DFT results

Compound	Case	Theory	Calculated band gap [eV]
diopside (CaMgSi2O6)	uniaxial strain ∥ [010]: +0.75%	PBE+D3(BJ)	4.89